{"compound": "trigonal Li2Ca5Si4S8", "space_group": "P-3m1", "method": "r2SCAN+rVV10 with independent particles and HSE06's gap, where absorption reaches 1 per μm", "photon energy at which the absorption coefficient reaches 1 μm⁻¹ [eV]": 1.66}
{"compound": "rhombohedral KPrS2", "space_group": "R-3m", "method": "r2SCAN+rVV10 with independent particles and HSE06's gap, where absorption reaches 1 per μm", "remark": "by direct transitions alone, 0.49 eV above the indirect gap", "photon energy at which the absorption coefficient reaches 1 μm⁻¹ [eV]": 3.61}
{"compound": "orthorhombic CuScO3", "space_group": "Pnma", "method": "r2SCAN+U+rVV10 with independent particles and r2SCAN+U+rVV10's gap, where absorption reaches 1 per μm", "remark": "by direct transitions alone, 0.04 eV above the indirect gap", "photon energy at which the absorption coefficient reaches 1 μm⁻¹ [eV]": 1.40}
{"compound": "tetragonal ordered In0.5Ga0.5O", "space_group": "I4/mcm", "method": "r2SCAN with independent particles and HSE06's gap, where absorption reaches 1 per μm", "remark": "by direct transitions alone, 0.38 eV above the indirect gap", "photon energy at which the absorption coefficient reaches 1 μm⁻¹ [eV]": 1.58}
{"compound": "SnNbO4", "space_group": "Cm", "method": "r2SCAN+rVV10 with independent particles and HSE06's gap, where absorption reaches 1 per μm", "remark": "by direct transitions alone, 0.42 eV above the indirect gap", "photon energy at which the absorption coefficient reaches 1 μm⁻¹ [eV]": 2.31}
{"compound": "rhombohedral GaGeSe", "space_group": "R-3m", "method": "r2SCAN+D4 with independent particles and HSE06's gap, where absorption reaches 1 per μm", "photon energy at which the absorption coefficient reaches 1 μm⁻¹ [eV]": 1.12}
{"compound": "orthorhombic TiV2O4", "space_group": "Pnma", "method": "r2SCAN+U with independent particles and r2SCAN+U's gap, where absorption reaches 1 per μm", "photon energy at which the absorption coefficient reaches 1 μm⁻¹ [eV]": 1.59}
{"compound": "lithium niobite (LiNbO2)", "method": "r2SCAN+rVV10 with independent particles and HSE06's gap, where absorption reaches 1 per μm", "photon energy at which the absorption coefficient reaches 1 μm⁻¹ [eV]": 2.41}
{"compound": "GeSb12O20", "space_group": "I23", "method": "r2SCAN with independent particles and HSE06's gap, where absorption reaches 1 per μm", "remark": "by direct transitions alone, 0.51 eV above the indirect gap", "photon energy at which the absorption coefficient reaches 1 μm⁻¹ [eV]": 3.86}
{"compound": "tetragonal Sn4O7", "space_group": "P42/m", "system": "gap: G0W0, wavelength: 589, thickness: 500", "method": "r2SCAN with independent particles and G0W0's gap, where absorption reaches 1 per μm", "remark": "by direct transitions alone, 1.61 eV above the indirect gap", "photon energy at which the absorption coefficient reaches 1 μm⁻¹ [eV]": 3.24}
{"compound": "orthorhombic K4BaU3O12", "space_group": "Fmm2", "method": "r2SCAN+rVV10 with independent particles and HSE06's gap, where absorption reaches 1 per μm", "remark": "by direct transitions alone, 0.72 eV above the indirect gap", "photon energy at which the absorption coefficient reaches 1 μm⁻¹ [eV]": 4.64}
{"compound": "hexagonal W5Te2Se2S6", "space_group": "P-6", "method": "r2SCAN with independent particles and HSE06's gap, where absorption reaches 1 per μm", "photon energy at which the absorption coefficient reaches 1 μm⁻¹ [eV]": 1.20}